SnO₂(110) (rutile, initially clean) + 4.7 HCl(ads) per nm² (in-plane supercell area: 1.29 nm2) was studied in r2SCAN+rVV10 (remark: sensitive to the slab's thickness), where its mean Bader charge before the modification (surface O bonded to 1 H of the added atoms) equals -1.22 e, its mean Bader charge after the modification (surface O bonded to 1 H of the added atoms) equals -1.26 e, its mean length of the intact back bonds to Sn before the modification (surface O bonded to 1 H of the added atoms) equals 1.978 Å and its mean length of the intact back bonds to Sn after the modification (surface O bonded to 1 H of the added atoms) equals 2.101 Å.
Within DFT-r2SCAN, an added Tl atom in a-SiO₂ (q = +1, ensemble mean over amorphous models, lowest-energy site in each) (remark: a learned potential made the glass) is found to have a Bader charge of Tl of 0.89 e and a net spin moment of 0 μB.
An N atom (in C2H5N; bonded to 2 C, and to 2 Mo of the surface) of the adsorbed product of the step NMe2* → MeN=CH2* + H* (earlier: NMe2 is adsorbed alone) on bare Mo(110) (coverage 0.89 per nm²) was studied in PBEsol ΔSCF on r2SCAN+rVV10 geometries (remark: its lab check passed, but had no case like this; the product may have lower forms), where its core-level N 1s binding energy (from the Fermi level, calibrated to one measured line) equals 398.62 eV.
Within ωB97M-V//PBE0-D3(BJ), the gas-phase reaction AuCl(SMe2) → AuCl + Me2S (remark: this method missed its lab check) is found to have a bond dissociation enthalpy at 298 K of 201.7 kJ/mol, a Gibbs energy of reaction at 298 K and 1 bar of 157 kJ/mol, a Gibbs energy of reaction at 500 K and 1 bar of 126 kJ/mol and a Gibbs energy of reaction at 700 K and 1 bar of 95 kJ/mol.
A surface Ru atom (bonded to 6 Al and 4 Ru, and to Cl and Al of the adsorbate; 0.1 Å above the adsorbate-free surface's top heavy atom) beside intact adsorbed AlMe2Cl on pristine RuAl (110) facet (θ = 1.00 nm⁻²) was studied in r2SCAN ΔSCF on r2SCAN+rVV10 geometries (remark: its lab check passed, but had no case like this; its calibration, in a metal, may not carry over; at best metastable, as a reacted form is lower), where its core-level Ru 3d5/2 binding energy (from the Fermi level, calibrated to one measured line) equals 278.79 eV.
a near-interface O vacancy with 2 incorporated F atoms in an amorphous Al₂O₃/bixbyite In₂O₃(001) stack (a-Al₂O₃ side of interface 1, d = 5.2 Å) was studied in DFT-r2SCAN (remark: one site in one model; shallow levels aren't counted), where its stable charge across the gap of bixbyite In2O3 equals 0.00 e.
the gas-phase dissociative ionization e⁻ + Ru(acac)(CO)2 → Ru(acac)(CO)⁺ + CO + 2 e⁻ (acac: acetylacetonato) was studied in r2SCAN-D4//ωB97X-D3(BJ) (remark: not checked against measurements), where its thermochemical threshold energy at 0 K equals 9.70 eV.
Within transition-state theory on optB88-vdW//r2SCAN+rVV10, the reaction [CH3O3S]* + HfCp(NMe2)3 → NMe2* + [CH3O3S]Hf(C5H5)(NMe2)2* (HfCp(NMe2)3 = (cyclopentadienyl)tris(dimethylamido)hafnium) at a full inhibitor layer of methanesulfonic acid (bound by MeSO3H + OH* → CH3SO3* + H2O; 4.2 per nm²), less one molecule per cell, on a-HfO₂ (6.7 OH/nm²) (lateral cell area 1.19 nm², under 10 Pa of gas) (remark: not checked against measurements; from a constrained structure, not a true saddle; one patch of a glass that a learned potential made; the product can fall back, so it assumes a further step that takes 1 s; the reference layer relaxed to a lower form; with estimated vibrations) is found to have a log10 of the net rate per site in s⁻¹, ignoring competing reactions (150 °C) of -16.2, a log10 of the net rate per site in s⁻¹, ignoring competing reactions (250 °C) of -14.5 and a log10 of the net rate per site in s⁻¹, ignoring competing reactions (350 °C) of -14.8.
Within a collision-limit estimate on CCSD(T)//PBE0-D3(BJ), the gas-phase reaction Si(NH2)2(NMe2)2 → Si(NH2)(NMe2)2 + NH2 (remark: not checked against measurements) is found to have a log10 of an upper bound on the high-pressure rate constant in s⁻¹ (200 °C) of -31.3, a log10 of an upper bound on the high-pressure rate constant in s⁻¹ (300 °C) of -22.4 and a log10 of an upper bound on the high-pressure rate constant in s⁻¹ (400 °C) of -16.1.
An O atom (bonded to 3 Ga at 1.80 to 1.90 Å) in Ga₂O₃ (amorphous) (pristine structure from quench run 4) was studied in r2SCAN with semicore states (remark: such values missed their lab check; a learned potential made the glass), where its quadrupole coupling C_Q of ¹⁷O equals 4.89 MHz.
The reaction [C2H3O2]* + Ru(PhEt)(Et-chd) → [C2H3O2]Ru(PhEt)* + Et-chd (Ru(PhEt)(Et-chd) = (1-ethyl-1,4-cyclohexadiene)(ethylbenzene)ruthenium) at a full inhibitor layer of acetic acid (bound by AcOH + OH* → C2H3O2* + H2O; 0.7 per nm²) on amorphous SiO₂ with a methylated surface, used as a model of SiOCH, having 2.8 Si-CH₃ and 1.4 OH per square nanometer (1.45 nm² periodic slab model) was studied in optB88-vdW//r2SCAN+rVV10 (remark: not checked against measurements; one patch of a glass that a learned potential made; the slab may have a lower form), where its reaction energy (from the separated reactants to the separated products) equals 2.54 eV.
Within ωB97X-D3(BJ), gaseous CHClBr (name: bromochloromethyl radical) is found to have a Hirshfeld spin population on the Cl atom of 0.17 and a Hirshfeld spin population on the Br atom of 0.15.
Within PBEsol on HSE06 geometries, the model's 5 In atoms bonded to six O in the amorphous InGaZn4O7 in a stack of amorphous HfO₂ film on amorphous InGaZn₄O₇ (remark: atoms' shifts narrowly missed their lab check; one small model of the interface) is found to have a mean initial-state In 3d binding-energy shift (relative to the mean line inside the amorphous InGaZn4O7) of -0.05 eV, a lowest initial-state In 3d binding-energy shift (relative to the mean line inside the amorphous InGaZn4O7) of -0.40 eV and a highest initial-state In 3d binding-energy shift (relative to the mean line inside the amorphous InGaZn4O7) of 0.23 eV.
An O atom (of a hydroxyl; neighbours In at 2.15 Å (which has 5 O), In at 2.19 Å (5 O); H at 0.982 Å; 0.98 Å from the defect) at interstitial H (charge -1; as a hydroxyl; nearest metals In at 2.7 Å, In at 2.7 Å, In at 2.7 Å, Ga at 2.8 Å and In at 3.2 Å) in amorphous In-Ga oxide (In:Ga = 3:1) was studied in HSE06 on r2SCAN geometries (remark: such values missed their lab check; a learned potential made the glass; metals trap two of the electrons, and in HSE06 such forms are almost never as stable as charge +1; includes a lasting rearrangement of the glass), where its quadrupole coupling C_Q of ¹⁷O equals -5.78 MHz and its field-gradient asymmetry η equals 0.29.
Within RPBE ΔSCF on r2SCAN+rVV10 geometries, a surface Si atom (bonded to 3 Co, and to N of the adsorbate; 0.1 Å above the adsorbate-free surface's top heavy atom) beside intact adsorbed ZrCp(NMe2)3 on bare CoSi2(111), ending in a Si-Co-Si trilayer (coverage 0.91 per nm²) (remark: its lab check passed, but had no case like this) is found to have a core-level Si 2p3/2 binding energy (from the Fermi level, calibrated to one measured line) of 99.47 eV and a core-level Si 2p3/2 binding-energy shift (relative to the substrate's own line) of -0.03 eV.
Within r2SCAN-D4//ωB97X-D3(BJ), the gas-phase dissociative electron attachment e⁻ + Mo(NtBu)2Cl2 → Mo(NtBu)2Cl + Cl⁻ (remark: not checked against measurements) is found to have a thermochemical threshold energy at 0 K of 0.75 eV.